DFT results

formula, symmetry, system, method, result
Ge2 Pd1 Pt3, "Pmc21, #26", -, r2SCAN, electric field gradient asymmetry η at the palladium nucleus 0.74
Bi2 Hf3 Pt1 Zr3, "P-62m, #189", -, r2SCAN, electric field gradient asymmetry η at the hafnium nucleus 0.87
Pt1 Ru1, "Pmmn, #59", -, r2SCAN, electric field gradient asymmetry η at the ruthenium nucleus 0.57; highest zero-field quadrupole resonance frequency of the Ru nuclei 1.40 MHz; principal component of the electric field gradient at the platinum site -2.40 ×10²¹ V/m²; electric field gradient asymmetry η at the platinum nucleus 0.05
B2 Ir5 La2 Mg1, "P4/mbm, #127", -, r2SCAN, electric field gradient asymmetry η at the boron nucleus 0.35
Cs1 F2 Pu1 S1, "Cmcm, #63", -, r2SCAN, electric field gradient asymmetry η at the sulfur nucleus 0.13
Y3RhIr2Zn2Sn, Amm2, -, r2SCAN, electric field gradient asymmetry η at the rhodium nucleus 0.07; principal component of the electric field gradient at the iridium site 27.1 ×10²¹ V/m²; electric field gradient asymmetry η at the iridium nucleus 0.37; modulus of the iridium nuclear quadrupole coupling e²Qq/h 535 MHz; highest zero-field quadrupole resonance frequency of the Ir nuclei 273 MHz
B2 Ge1 Ir5 Mn2, "P4/mbm, #127", -, r2SCAN, electric field gradient asymmetry η at the boron nucleus 0.60; highest zero-field quadrupole resonance frequency of the B nuclei 0.135 MHz
Cr1 Ir1 O6 Sn1, "P42nm, #102", -, r²SCAN+U, electric field gradient asymmetry η at the chromium nucleus 0.29
Au1 Fe1 Rh1, "Cmcm, #63", -, r2SCAN, electric field gradient asymmetry η at the iron nucleus 0.73; principal component of the electric field gradient at the rhodium site 0.66 ×10²¹ V/m²; electric field gradient asymmetry η at the rhodium nucleus 0.97; principal component of the electric field gradient at the gold site 5.90 ×10²¹ V/m²; electric field gradient asymmetry η at the gold nucleus 0.69
Co2 Fe1 Pt8, "C2/m, #12", -, r2SCAN, electric field gradient asymmetry η at the iron nucleus 0.40; electric field gradient asymmetry η at the cobalt nucleus 0.28
Hf1 Pt8 Rh2, "C2/m, #12", -, r2SCAN, electric field gradient asymmetry η at the hafnium nucleus 0.05; electric field gradient asymmetry η at the rhodium nucleus 0.82
Ge1 Se2 Sn1, "P21/m, #11", Sn-119 Mossbauer data, r²SCAN+rVV10, electric field gradient asymmetry η at the tin nucleus 0.56
Ca2 In1 Ir5 Si2, "P4/mbm, #127", -, r2SCAN, electric field gradient asymmetry η at the silicon nucleus 0.85
Y2AgAu6, C2/m, -, r2SCAN, electric field gradient asymmetry η at the silver nucleus 0.11
Co2Rh5Ir2, C2/m, -, r2SCAN, electric field gradient asymmetry η at the cobalt nucleus 0.16; principal component of the electric field gradient at the iridium site 3.57 ×10²¹ V/m²; electric field gradient asymmetry η at the iridium nucleus 0.13
Cr1 Pd1 Pt2, "P4/mmm, #123", -, r2SCAN, electric field gradient asymmetry η at the platinum nucleus 0.14
Au1 In1 Pt1 Rh1, "Pmmm, #47", -, r2SCAN, electric field gradient asymmetry η at the rhodium nucleus 0.16; principal component of the electric field gradient at the platinum site -10.6 ×10²¹ V/m²; electric field gradient asymmetry η at the platinum nucleus 0.36; principal component of the electric field gradient at the gold site -10.0 ×10²¹ V/m²; electric field gradient asymmetry η at the gold nucleus 0.06
Fe3 Ir2 Ni1, "Cmmm, #65", -, r2SCAN, electric field gradient asymmetry η at the nickel nucleus 0.04; principal component of the electric field gradient at the iridium site 7.62 ×10²¹ V/m²; electric field gradient asymmetry η at the iridium nucleus 0.09
TiMnCo2Ir2Ga2, P-4m2, -, r2SCAN, electric field gradient asymmetry η at the cobalt nucleus 0.21
Ca2MgAu9Zn2, C222, -, r2SCAN, electric field gradient asymmetry η at the magnesium nucleus 0.03
Sr2PdPtSn4, Amm2, -, r2SCAN, electric field gradient asymmetry η at the palladium nucleus 0.30; principal component of the electric field gradient at the platinum site -9.11 ×10²¹ V/m²; electric field gradient asymmetry η at the platinum nucleus 0.41
SrY3, P-6m2, -, r2SCAN, electric field gradient asymmetry η at the strontium nucleus 0.00
Al1 La4, "C2/m, #12", -, r2SCAN, electric field gradient asymmetry η at the aluminum nucleus 0.12
Co3 Mn1 Pt4, "Pmma, #51", -, r2SCAN, electric field gradient asymmetry η at the manganese nucleus 0.13